Simulation summary

CuPO3 [C2/m]; r²SCAN shifted to the HSE06 gap; energy at which direct absorption first reaches 1 per micrometre: 3.75 eV; computed absorption edge offset above E_g: 0.67 eV; energy at which direct absorption first reaches 10 per micrometre: 4.49 eV; direct contribution to the absorption coefficient at 589 nm: 0.00 per μm; η_max of an ideal 0.5 μm thick solar cell (direct transitions only): 0.6 %
Mg2NiO3 [C2/m]; r²SCAN+U shifted to the HSE06 gap; energy at which direct absorption first reaches 1 per micrometre: 5.51 eV; computed absorption edge offset above E_g: 0.15 eV; energy at which direct absorption first reaches 10 per micrometre: 5.66 eV; direct contribution to the absorption coefficient at 589 nm: 0.00 per μm; η_max of an ideal 0.5 μm thick solar cell (direct transitions only): 0.0 %
Li3LuI6 [C2]; r²SCAN shifted to the HSE06 gap+SOC; energy at which direct absorption first reaches 1 per micrometre: 4.29 eV; computed absorption edge offset above E_g: 0.31 eV; energy at which direct absorption first reaches 10 per micrometre: 4.53 eV; direct contribution to the absorption coefficient at 589 nm: 0.00 per μm; η_max of an ideal 0.5 μm thick solar cell (direct transitions only): 0.0 %
Ca2MgAl2Si3O12 [P1]; r²SCAN shifted to the HSE06 gap; energy at which direct absorption first reaches 1 per micrometre: 7.03 eV; computed absorption edge offset above E_g: 0.13 eV; energy at which direct absorption first reaches 10 per micrometre: 8.01 eV; direct contribution to the absorption coefficient at 589 nm: 0.00 per μm; η_max of an ideal 0.5 μm thick solar cell (direct transitions only): 0.0 %